Calculated properties

r2SCAN run on amorphous gallium zinc oxide with an atomic Ga:Zn ratio of 1:2, Zn atom (bonded to 4 O; 3.98 Å from the defect) at an O vacancy holding two H (charge +2; as one H on metal and a hydroxyl; the missing O was bonded to 1 Ga and 3 Zn; nearest metals Ga at 1.7 Å, Zn at 2.3 Å, Zn at 2.8 Å, Zn at 3.0 Å and Zn at 3.4 Å) (remark: such values missed their lab check; a learned potential made the glass) finished: ⁶⁷Zn C_Q = -26.9 MHz, asymmetry parameter η of the electric field gradient tensor = 0.39
r2SCAN run on amorphous oxide with a metal composition of In:Ga:Zn = 2:1:3, O atom (bonded to 3 Zn; to 1 In and 3 Zn without the defect; 1.48 Å from the defect) at an O vacancy holding two H (charge +2; as one H on metal and a hydroxyl; the missing O was bonded to 3 In and 1 Zn; nearest metals In at 2.0 Å, Zn at 2.3 Å, In at 2.4 Å, In at 2.8 Å and Zn at 2.8 Å) (remark: not checked against measurements; a learned potential made the glass; without the cell's charged background, about 0.2 eV higher per unit of positive charge; with the core hole its sign may differ) finished: initial-state O 1s core-level binding energy shift relative to the O average in the defect-free film = 0.10 eV, O 1s binding energy shift in the initial-state approximation, relative to the same atom without the defect = -0.12 eV
HSE06 run on monoclinic zirconium(IV) oxide (space group P21/c, monoclinic), C–Y defect pair (C_O–Y_Zr), charge 0, spin 1/2, on the O site with 3 Zr at a mean 2.09 Å, about C1 symmetry, nucleus: Zr with 7 O at 2.07 to 2.26 Å, 3.12 Å from the atom with the most spin (remark: the isotropic part is numerically unsure by about 3 MHz; the isotropic part lacks core polarization) finished: A(⁹¹Zr) principal value (smallest in magnitude) = -6.99 MHz, ⁹¹Zr principal hyperfine coupling constant of intermediate magnitude = -7.60 MHz, zirconium-91 principal hyperfine coupling (largest in magnitude) = -10.3 MHz
r²SCAN ΔSCF on r²SCAN+rVV10 geometries run on 0.5 ML O(3-fold hollow)/Mo(110)-(2×1), C atom (bonded to 3 H and N; one of 2 alike) of intact adsorbed SiH3(NMe2), adsorbed at an areal density of 0.89/nm² (remark: not checked against measurements; at best metastable, as a reacted form is lower; the hole is probably overscreened in this small cell) finished: core-level C 1s binding-energy shift (relative to C bonded to 3 H and N in gaseous SiH3(NMe2), after adding the adsorbate-free surface's work function) = -0.73 eV, final-state (screening) part of the C 1s shift (relative to C bonded to 3 H and N in gaseous SiH3(NMe2), after adding the adsorbate-free surface's work function) = -1.60 eV
ωB97M-V//ωB97X-D3(BJ) run on pre-reactive complex of the abstraction Al(C2H5)3 + O → Al(CH3CH)(C2H5)2 + OH in the gas phase, triplet state (remark: not checked against measurements) finished: H(298 K) − ΣH(free reactants, 298 K) = -196.2 kJ/mol
PBEsol run on isolated Pd atom on 2×1-reconstructed Ge(100) with each dimer atom capped by one H (remark: the same calculation in r2SCAN+rVV10 missed its lab check on metal adatoms; a lower site may have been missed; the adatom is metastable, as it's lower once it enters or rearranges the surface) finished: Ead, free-atom reference (negative for exothermic adsorption) = -3.133 eV
rev-vdW-DF2 run on surface step H2* + Cl* → HCl* + H* over Si-terminated Mo5Si3(110) (remark: not checked against measurements) finished: reaction energy with each species adsorbed separately = 0.90 eV
r2SCAN run on interstitial O at the coincidence interface of RhAl(110) with O-terminated α-quartz SiO2(0001), 1 solute per 1.25 nm², 10:6 surface unit cell match, twist angle 0°, SiO2 strain 0.9% and -1.1% (remark: this method missed its lab check; an idealized interface, with no sites tried inside the SiO2; the partner has distorted; the conductor would break within itself first; the fracture surfaces are metastable; the bare oxygen-rich face may have a lower form) finished: Δ(2γ_int) per solute atom in the Rice-Wang model, solute on the RhAl fracture surface (negative = embrittling) = -1.76 eV, segregation-induced change in W_sep per unit area (solute staying on the RhAl fracture surface) = -0.22 J m-2
HSE06 on r²SCAN geometries run on amorphous gallium zinc oxide with an atomic Ga:Zn ratio of 2:1, Ga atom (bonded to 4 O; 3.22 Å from the defect) at interstitial H (charge -1; as H on metal; nearest metals Ga at 1.6 Å, Zn at 1.8 Å, Ga at 3.0 Å, Ga at 3.1 Å and Ga at 3.2 Å) (remark: such values missed their lab check; a learned potential made the glass; usually not the lowest form at this charge; includes a lasting rearrangement of the glass) finished: C_Q(⁷¹Ga) = 16.4 MHz
PBEsol on r²SCAN geometries run on tetragonal Ti2CN (space group I41/amd, tetragonal), Nb dopant on a Ti site (Nb_Ti), chemically ordered alloy (remark: not checked against measurements) finished: heat of solution of niobium (references: bulk Nb and bulk Ti) = 1.02 eV
LAK ΔSCF on r²SCAN geometries run on InGaZnO4 with an amorphous structure, In atom (with a share of the trapped electrons; neighbours O at 2.21, 2.25, 2.26 and 2.28 Å; nearest metal In at 2.83 Å; 1.59 Å from the defect) at an O vacancy with one H 3.5 Å away (charge -1; as H on metal; the missing O was bonded to 3 In and 1 Ga; the metals nearest to the vacant site are In at 1.6 Å, In at 1.8 Å, In at 2.2 Å, Zn at 3.5 Å and Ga at 3.6 Å) (remark: not checked against measurements; a learned potential made the glass; metals trap two of the electrons, and in HSE06 such forms are almost never as stable as charge +1; without the cell's charged background, about 0.2 eV higher per unit of positive charge) finished: ΔBE(In 3d) relative to the In mean in the defect-free film = -0.03 eV
LAK on r²SCAN geometries run on amorphous indium gallium oxide with an atomic In:Ga ratio of 3:1, In atom (bonded to 6 O; 3.74 Å from the defect) at interstitial H (charge -1; as H on metal; nearest metals In at 1.7 Å, In at 2.1 Å, In at 2.9 Å, Ga at 3.0 Å and In at 3.6 Å) (remark: such values missed their lab check, which had only other elements; a learned potential made the glass; usually not the lowest form at this charge; includes a lasting rearrangement of the glass) finished: indium-115 quadrupolar coupling C_Q = -241 MHz
r2SCAN run on amorphous In-Ga oxide (In:Ga = 1:2), O atom (bonded to 2 In and 1 Ga at 1.79 to 2.30 Å), defect-free, quenched sample 5 (remark: such values missed their lab check; a learned potential made the glass) finished: oxygen-17 quadrupolar coupling C_Q = 5.81 MHz, asymmetry parameter η of the electric field gradient tensor = 0.74
HSE06-D3(BJ)//r²SCAN+rVV10 run on a-Al2O3 with 7.2 F atoms/nm², etch step *AlF + *O + HF(g) + H2O(g) → *AlF-F + *O-H + H2O(g) (HF splitting its H-F bond over AlF and O, with H2O as the proton's relay), one Al at the site, coordinated before reaction to one F (1.78 Å) and four O (1.80, 1.88, 1.88, 1.88 Å), cell area 1.11 nm² (remark: a surface atom is also pulled from its site; one patch of a glass that a learned potential made; one site of one small amorphous model; the surface is metastable, as it has a lower form) finished: calculated band gap Eg of the thin slab after reaction (surface states included, any gas-phase product removed) = 5.67 eV, highest occupied eigenvalue of the reacted slab, referenced to the vacuum level, with no gas-phase products present = -9.67 eV, bottom of the slab's unoccupied states relative to vacuum at the end of the step, with any evolved gas removed = -3.99 eV
ωB97X-D3(BJ) run on transition state of the gas-phase oxygen transfer WCp2 + N2O → WOCp2 + N2, along the singlet reaction coordinate (remark: spin-contaminated) finished: absolute frequency of the imaginary mode = 180 cm-1, Hirshfeld group charge Q of the atoms originating from the first reactant = -0.08 e, magnitude of the fragment spin population of reactant 1 = 0.00
HSE06 run on hexagonal gallium mononitride, Cd–vacancy defect pair (Cd_Ga–V_N), charge +1, spin 1/2, about Cs symmetry, nucleus: Ga with 4 N at 1.93 to 1.98 Å, 5.45 Å from the atom with the most spin, mean of 2 alike (remark: this charge is never the stable one; rough, as it's sensitive to the k-mesh; the isotropic part lacks core polarization) finished: ⁶⁹Ga principal hyperfine coupling constant (smallest in magnitude) = 15.7 MHz, intermediate-magnitude principal value of the ⁶⁹Ga hyperfine tensor = 16.0 MHz, largest-magnitude principal value of the ⁶⁹Ga hyperfine tensor = 21.0 MHz
LAK on r²SCAN geometries run on GaAlAs2 (P-4m2) with S on 6.25% of the As sites (1.4×10²¹ cm⁻³), ordered alloy, periodic array of neutral dopants, at the undoped r2SCAN lattice, no spin-orbit coupling (remark: not checked against measurements) finished: calculated band gap of the pristine host = 1.808 eV
r²SCAN ΔSCF run on amorphous indium zinc oxide with an atomic In:Zn ratio of 1:1, without defects (remark: such values missed their lab check; a learned potential made the glass) finished: change in the mean O 1s − In 3d binding-energy difference relative to crystalline In2O3, mean over 7 quenched samples = -0.05 eV, Δ⟨BE(O 1s) − BE(In 3d)⟩ vs crystalline In2O3, min over 7 quenched samples = -0.14 eV, change in the average core-level binding-energy difference O 1s minus In 3d from crystalline In2O3, maximum among 7 quenched samples = 0.04 eV, 1σ dispersion over 7 quenched configurations of the change in the site-averaged BE difference, O 1s minus In 3d = 0.07 eV, change in the mean O 1s − Zn 2p binding-energy difference relative to crystalline ZnO, mean over 7 quenched samples = -0.52 eV, Δ⟨BE(O 1s) − BE(Zn 2p)⟩ vs crystalline ZnO, min over 7 quenched samples = -0.57 eV
PBEsol on HSE06 geometries run on 3C-gallium monophosphide, Ru dopant on a Ga site (Ru_Ga), charge -1, spin 1, about C3v symmetry, nucleus: Ru with 4 P at 2.27 to 2.32 Å, part of the defect and with the most spin (remark: not checked against measurements; the ground state is unsure) finished: quadrupolar coupling constant of ruthenium-101 = 157 MHz
r2SCAN run on single N atom inserted into amorphous Ti35Al15N50, in one cell, at the most stable site, with nearby atoms Al 1.88, Ti 2.05, Ti 2.08, Ti 2.09, Ti 2.09 Å away (remark: a learned potential made the glass) finished: AIM charge of N = -1.79 e, approximate partial molar volume of nitrogen (per atom) = 6.1 Å3, ΔM_tot upon adding one N atom = -2.05 μB, maximum host-atom displacement d_max (found for nitrogen) = 0.50 Å
dielectric-dependent range-separated hybrid r²SCAN run on substitutional defect Mg_Mo in an unsupported 2H-MoSe2 sheet one monolayer thick (remark: such values missed their lab check) finished: donor level (+/0) above Ev = 0.34 eV, donor level (+/0) below Ec = 2.10 eV, ε(+1/0) − E_vac = -5.65 eV, acceptor level (0/-) above Ev = 1.10 eV, acceptor level (0/-) below Ec = 1.33 eV, ε(0/-1) − E_vac = -4.88 eV
PBEsol on r²SCAN geometries run on substitutional bismuth on an nickel site in a-Ni50Ta50, sample mean, one value per site (remark: not checked against measurements; a learned potential made the glass; only 2 sites gave a value) finished: substitution energy with bulk Bi and bulk Ni as reference states = 2.42 eV
r²SCAN+rVV10 run on Si(100)-(2×1), with one H on each dimer atom, band of the skeletal bend at CH bonded to two C (the lower in wavenumber of 2 such; one mode per cell) at the reacting site after the step Si-H* + CoCp2 → Si-C5H5* + CoH(C5H5), 1.2 nm² cell (remark: not checked against measurements; the product may have lower forms) finished: IIR per cell (E ⊥ surface) = 0.1 km/mol
ωB97M-V//ωB97X-D3(BJ) run on gas-phase ligand exchange TiHCpCl2 + SiH4 → TiH2CpCl + SiH3Cl (remark: not checked against measurements) finished: ΔrH(298 K) = 99.2 kJ/mol, ΔG_rxn (100 °C, 1 bar) = 91.3 kJ/mol, ΔG_rxn (200 °C, 1 bar) = 89.0 kJ/mol, ΔG_rxn (300 °C, 1 bar) = 86.6 kJ/mol, ΔG_rxn (400 °C, 1 bar) = 84.2 kJ/mol
r²SCAN+rVV10 run on α-cristobalite SiO2(101) with 4.9 single silanols per nm², band of the O-H stretch of weakly hydrogen-bonded OH bonded to Si (one mode per cell) at the reacting site after the step Y-O-H* + HfCl4 → Y-O-HfCl3* + HCl (earlier: YCp3 binds at O-H and loses Cp as CpH, then H2O replaces the grafted group's Cp with OH, releasing CpH (twice)), 1.6 nm² cell (remark: one OH had gained or lost an atom beforehand, which the equation doesn't show; the product may have lower forms) finished: average length of the stretching bonds = 0.964 Å, Cartesian IFC between the bonded atoms in the bond direction = 48.1 eV/Å², HB length (H...Cl) = 2.47 Å
r2SCAN run on single C atom inserted into amorphous Ta50Si20N30, one cell, most favorable site, Ta–2.16/2.19/2.21/2.21/2.26/2.76 Å (remark: a most stable site has a host atom moved to another place, and a lower one may have been missed; a learned potential made the glass) finished: C vibrational frequency (frozen host, lowest of three modes) = 396 cm-1, C vibrational frequency (host atoms fixed, middle of three modes) = 608 cm-1, C vibrational frequency (frozen host, highest of three modes) = 658 cm-1
r²SCAN on HSE06 geometries run on wurtzite aluminium nitride, Ti–Zn defect pair (Ti_Al–Zn_Al), charge +1, spin 1/2, about Cs symmetry, nucleus: Zn with 4 N at 1.95 to 2.21 Å, part of the defect, 2.21 Å from the atom with the most spin finished: zinc-67 nuclear quadrupole coupling constant (NQCC) = 46.2 MHz, N↑ − N↓ in the atom's Voronoi cell = 0.056 electrons
r²SCAN+rVV10//rev-vdW-DF2 run on the reaction SiH2I2* → SiH2I* + I* on Ru/Si-terminated CsCl-type RuSi(110) precovered with 7.2 Cl per nm², 0.97 nm² cell (remark: the same calculation in rev-vdW-DF2 missed its lab check on clean surfaces' barriers; the surface itself rearranges; only an estimate, as no saddle converged; it binds differently on the clean surface; the clean surface's value is doubtful) finished: TS energy shift, covered minus clean surface, gas-referenced = 1.57 eV
r²SCAN-D4/SMD//B3LYP-D4 run on the aqueous cleavage of the Si-N bond of Si(NHSiH3)2(NH2)-NH2 (a cluster model of silicon nitride) by HO2⁻ (keeping its O-O bond), 3 further explicit waters, etchant at 1 mol/L, associative path (remark: this method missed its lab check) finished: ΔG of the product complex vs. separated reactants (25 °C) = -49.9 kJ/mol
DD-PBE0 on HSE06 geometries run on 4H-carborundum (space group P63mc, hexagonal), S dopant on a C site complexed with a vanadium dopant on a Si site, 4H polytype, charge 0, spin 3/2, on the quasi-cubic site of C and the quasi-cubic site of Si, about Cs symmetry, nucleus: Si with 4 C at 1.81 to 1.91 Å, 3.2 Å from the atom with the most spin, mean of 2 alike finished: N↑ − N↓ in the atom's Voronoi cell = 0.029 electrons
RPBE//rev-vdW-DF2 run on H2* → 2 H* on Al/Ir-terminated IrAl(110) at 2.9 N(CH3)2 nm⁻² precoverage, supercell area of 1.02 nm² (remark: the saddle is mainly another motion than the bond's breaking) finished: forward barrier Ea,fwd, referenced to the adsorbed reactant = 0.33 eV, activation energy of the reverse reaction from the separately adsorbed products = 1.57 eV, apparent activation barrier, referenced to the gas-phase reactant = 0.33 eV
HSE06 run on zinc blende indium monophosphide, Ga dopant on a P site (Ga_P), charge -1, spin 1/2, about C1 symmetry, nucleus: P with 4 In at 2.56 to 2.57 Å, 4.24 Å from the atom with the most spin finished: N↑ − N↓ in the atom's Voronoi cell = 0.056 electrons, site-projected net spin of s character (PAW sphere) = 0.003 electrons, p contribution to the site's PAW-sphere spin magnetisation = 0.028 electrons, atomic d spin population ρd (PAW sphere) = 0.001 electrons